NiCuS$_4$ (C2/c) was studied in r²SCAN+rVV10, where its E$_{exf}$ equals 18.2 meV/Å^2, its energy cost per atom of exfoliating a layer equals 90 meV atom⁻¹, its interlayer binding energy without relaxation of the isolated layer equals 24.9 meV/Å^2, its Fermi-level DOS of the isolated layer equals 0.51 per eV per atom and its monolayer WF equals 5.15 eV.

ThPoO (P4/nmm) was studied in r²SCAN+rVV10, where its E$_{exf}$ equals 23.2 meV/Å^2, its energy cost per atom of exfoliating a layer equals 64 meV atom⁻¹, its ionization potential (IP) of the isolated layer equals 5.35 eV and its 1L electron affinity equals 4.29 eV.

Within r²SCAN+rVV10, NbMn$_2$Se$_6$ (C2/m) is found to have an E$_{exf}$ of 22.3 meV/Å^2, an energy cost per atom of exfoliating a layer of 82 meV atom⁻¹, a Fermi-level DOS of the isolated layer of 0.32 per eV per atom, a monolayer WF of 5.19 eV and a single-layer total magnetization of 6.66 μB per formula unit.

Within r²SCAN+rVV10, TlCuSO$_5$H (P2$_1$/m) is found to have an E$_{exf}$ of 25.8 meV/Å^2, an energy cost per atom of exfoliating a layer of 37 meV atom⁻¹, an ionization potential (IP) of the isolated layer of 5.66 eV and a 1L electron affinity of 4.03 eV.

Within r²SCAN+rVV10, PtO$_2$ (P6$_3$mc) is found to have an E$_{exf}$ of 28.6 meV/Å^2, an energy cost per atom of exfoliating a layer of 80 meV atom⁻¹ and an ionization potential (IP) of the isolated layer of 7.29 eV.

Within r²SCAN+rVV10, NbZr$_3$S$_8$ (R-3m) is found to have an E$_{exf}$ of 17.8 meV/Å^2, an energy cost per atom of exfoliating a layer of 67 meV atom⁻¹, an exfoliation energy from a more stable stacking of 19.6 meV/Å^2, a Fermi-level DOS of the isolated layer of 0.23 per eV per atom and a monolayer WF of 5.55 eV.

Within r²SCAN+rVV10, CdPb$_2$O$_2$BrCl (Cm) is found to have an E$_{exf}$ of 22.1 meV/Å^2, an energy cost per atom of exfoliating a layer of 75 meV atom⁻¹, a vacuum level shift ΔE$_{vac}$ across the layer of 0.09 eV and an overall nucleus-to-nucleus thickness of the 2D sheet of 3.90 Å.

Sb$_2$PoSe$_2$ (R3m) was studied in r²SCAN+rVV10, where its E$_{exf}$ equals 25.9 meV/Å^2, its energy cost per atom of exfoliating a layer equals 78 meV atom⁻¹, its vacuum level shift ΔE$_{vac}$ across the layer equals 1.01 eV and its overall nucleus-to-nucleus thickness of the 2D sheet equals 7.00 Å.

CoBaP (P4/nmm) was studied in r²SCAN+rVV10, where its E$_{exf}$ equals 43.2 meV/Å^2, its energy cost per atom of exfoliating a layer equals 107 meV atom⁻¹, its Fermi-level DOS of the isolated layer equals 0.57 per eV per atom, its monolayer WF equals 2.90 eV and its single-layer total magnetization equals 0.18 μB per formula unit.

Si$_2$Te (Cmcm) was studied in r²SCAN+rVV10, where its E$_{exf}$ equals 20.0 meV/Å^2, its energy cost per atom of exfoliating a layer equals 51 meV atom⁻¹, its monolayer WF equals 4.15 eV, its overall nucleus-to-nucleus thickness of the 2D sheet equals 7.26 Å and its centre-to-centre layer separation in the crystal equals 10.21 Å.

Within r²SCAN+rVV10, C$_5$H$_{12}$BaCl$_2$O$_{11}$P$_2$ (C2/m) is found to have an E$_{exf}$ of 10.9 meV/Å^2, an energy cost per atom of exfoliating a layer of 10 meV atom⁻¹, an ionization potential (IP) of the isolated layer of 6.50 eV and a 1L electron affinity of 1.66 eV.

Ga$_2$Mg$_3$Cl$_8$ (C2/m) was studied in r²SCAN+rVV10, where its E$_{exf}$ equals 11.3 meV/Å^2, its energy cost per atom of exfoliating a layer equals 41 meV atom⁻¹, its interlayer binding energy without relaxation of the isolated layer equals 13.9 meV/Å^2 and its ionization potential (IP) of the isolated layer equals 6.51 eV.

Within r²SCAN+rVV10, Nb$_2$TiSe$_6$ (C2/m) is found to have an E$_{exf}$ of 24.3 meV/Å^2, an energy cost per atom of exfoliating a layer of 86 meV atom⁻¹, an exfoliation energy from a more stable stacking of 24.6 meV/Å^2, a Fermi-level DOS of the isolated layer of 0.55 per eV per atom and a monolayer WF of 5.18 eV.

Within r²SCAN+U+rVV10, TiCl$_3$ (C2/c) is found to have an E$_{exf}$ of 11.9 meV/Å^2, an energy cost per atom of exfoliating a layer of 49 meV atom⁻¹, an ionization potential (IP) of the isolated layer of 6.64 eV and a 1L electron affinity of 4.85 eV.

Within r²SCAN+rVV10, C7H5N4Tl (C2/c) is found to have an E$_{exf}$ of 12.4 meV/Å^2, an energy cost per atom of exfoliating a layer of 9 meV atom⁻¹ and an ionization potential (IP) of the isolated layer of 5.24 eV.

Within r²SCAN+rVV10, C$_{16}$H$_{14}$CuO$_6$ (P2$_1$/c) is found to have an E$_{exf}$ of 12.3 meV/Å^2, an energy cost per atom of exfoliating a layer of 7 meV atom⁻¹, an ionization potential (IP) of the isolated layer of 5.12 eV and a 1L electron affinity of 3.67 eV.